With PBEsol, we obtain for PdRh (R3̄m) (periodic 1/1 multilayer) a density of 12.42 g/cm³, a mean distance to the nearest neighbour of 2.703 Å, a lattice constant a of 2.707 Å, a lattice constant c of 13.23 Å, a mean distance from Pd to its 12 nearest neighbours of 2.705 Å and a mean distance from Rh to its 12 nearest neighbours of 2.705 Å.
With PBE, we obtain for AlGaN₂ (P6̄m2) (periodic 1/1 multilayer) a density of 4.798 g/cm³, a mean distance to the nearest neighbour of 1.917 Å, a lattice constant a of 3.321 Å, a lattice constant c of 4.520 Å, a mean distance from Al to its 5 nearest neighbours of 2.054 Å and a mean distance from Ga to its 5 nearest neighbours of 2.054 Å.
With PBEsol, we obtain for In₆As₄SbP (P3m1) (periodic 1/1 multilayer) a density of 5.486 g/cm³, a mean distance to the nearest neighbour of 2.629 Å, a lattice constant a of 4.331 Å, a lattice constant c of 21.27 Å, a mean distance from Sb to its 4 nearest neighbours of 2.763 Å and a mean distance from P to its 4 nearest neighbours of 2.598 Å.
With PBEsol, we obtain for ScAlB₂N₄ (P3m1) (periodic 3/3 multilayer) a density of 3.454 g/cm³, a mean distance to the nearest neighbour of 1.667 Å, a lattice constant a of 2.921 Å, a lattice constant c of 29.19 Å, a mean distance from Al to its 4 nearest neighbours of 1.839 Å and a mean distance from Sc to its 4 nearest neighbours of 1.998 Å.
With PBEsol, we obtain for SnCdSeS (P3m1) (periodic 3/3 multilayer) a density of 6.163 g/cm³, a mean distance to the nearest neighbour of 2.807 Å, a lattice constant a of 4.052 Å, a lattice constant c of 19.45 Å, a mean distance from S to its 6 nearest neighbours of 2.809 Å and a mean distance from Se to its 6 nearest neighbours of 2.887 Å.
Calculations on Ge₂SiCAs₄O₂ (P1) (periodic 1/1 multilayer) with PBEsol yield a density of 4.655 g/cm³, a mean distance to the nearest neighbour of 1.837 Å, a lattice constant a of 5.891 Å, a lattice constant b of 5.917 Å, a lattice constant c of 5.984 Å and a mean distance from Si to its nearest neighbour of 1.652 Å.
With r²SCAN, we obtain for WMoP₂SbAs (Cm) (periodic 1/1 multilayer) a density of 8.698 g/cm³, a mean distance to the nearest neighbour of 2.424 Å, a lattice constant a of 11.84 Å, a lattice constant b of 3.216 Å, a lattice constant c of 5.400 Å and a β of the conventional cell of 92.16 °.
Calculations on CoNiTa₄ (P4/nmm) (periodic 2/2 multilayer) with PBEsol yield a density of 13.79 g/cm³, a mean distance to the nearest neighbour of 2.535 Å, a lattice constant a of 4.160 Å, a lattice constant c of 11.71 Å, a mean distance from Ni to its 8 nearest neighbours of 2.545 Å and a mean distance from Co to its 8 nearest neighbours of 2.541 Å.
Calculations on AlInB₄P₄As₂ (P4̄m2) (periodic 1/1 multilayer) with PBEsol yield a density of 4.080 g/cm³, a mean distance to the nearest neighbour of 2.099 Å, a lattice constant a of 3.464 Å, a lattice constant c of 15.55 Å, a mean distance from In to its 4 nearest neighbours of 2.470 Å and a mean distance from Al to its 4 nearest neighbours of 2.314 Å.
With r²SCAN, we obtain for Hf₄Pt₂AlGa (Pmmm) (periodic 1/1 multilayer) a density of 13.88 g/cm³, a mean distance to the nearest neighbour of 2.880 Å, a lattice constant a of 3.140 Å, a lattice constant b of 3.920 Å, a lattice constant c of 11.68 Å and a mean distance from Ga to its 12 nearest neighbours of 2.954 Å.
Calculations on A15 Ta₃Sb with LDA yield a density of 15.58 g/cm³, a mean distance to the nearest neighbour of 2.684 Å, a lattice constant a of 5.213 Å and a mean distance from Sb to its 12 nearest neighbours of 2.914 Å. Experiment gives Ta3Sb (Pm-3n) a = 5.26 Å (A15).
Calculations on TaVCo₆ (Cmmm) (periodic 1/1 multilayer) with PBEsol yield a density of 10.85 g/cm³, a mean distance to the nearest neighbour of 2.455 Å, a lattice constant a of 5.008 Å, a lattice constant b of 7.126 Å, a lattice constant c of 5.023 Å and a mean distance from V to its 12 nearest neighbours of 2.495 Å.